Computed values

Crystal	System	Method	Remark	Ea for permeation (highest transition state on the easiest route through the glass vs. the free gas) [eV]	Ea for diffusion (highest transition state on the easiest route through the glass vs. the most stable site) [eV]
densified vitreous SiO2	one He atom, passing through a ring of 8 Si and 8 O at one periodic cell's bottleneck, centred 1.93 Å from the nearest atom of the undisturbed structure, closest contact 2.23 Å between He of the gas and O of the glass	PBE0-D3(BJ) on r2SCAN+rVV10 geometries	not checked against measurements; the glass is a bond-switching model	0.48	0.50